{"formula": "hexagonal AsLuPt", "sg": "No. 194", "xc": "LAK", "density of states N(E) averaged over approximately EF ± 0.4 eV [states/eV per atom]": 0.217}
{"formula": "pyrite-type iridium(IV) oxide", "case": "point defect N_{O}, 1/16 substitution", "xc": "TM", "density of states N(E) averaged over approximately EF ± 0.4 eV [states/eV per atom]": 0.554}
{"formula": "orthorhombic Ba2GaInO5", "sg": "No. 46", "xc": "WC", "calculated band gap [eV]": 1.5}
{"formula": "tetragonal Ag2Ca3(100)", "sg": "No. 127", "case": "8.0 Å slab", "xc": "HSE", "work function Φ [eV]": 2.9}
{"formula": "tetragonal Mo5Ta3", "sg": "No. 107", "case": "vanadium replacing Ta (next to 8 Mo and 6 Ta), 1/12 substitution", "xc": "r2SCAN+SOC", "density of states N(E) averaged over approximately EF ± 0.4 eV [states/eV per atom]": 0.518}
{"formula": "scandium orthoaluminate", "case": "(010)-cut slab, thickness t ≈ 8 Å (ordered-cell indices), Y substitution at the outermost Sc sites", "xc": "HISS+SOC", "calculated minimum direct energy gap [eV]": 5.338}
{"formula": "c-boron nitride", "case": "point defect Cd_{B}, 1/27 substitution", "xc": "MACE-MPA-0 (machine-learned potential)", "energy of substitution [eV]": 11.3}
{"formula": "HfNiPdSn", "sg": "F-43m", "xc": "r2SCAN+rVV10", "density of states N(E) averaged over approximately EF ± 0.4 eV [states/eV per atom]": 0.443, "alloy formation enthalpy from the Fm-3m parent compounds HfPd2Sn and HfNi2Sn [meV atom⁻¹]": 39.54}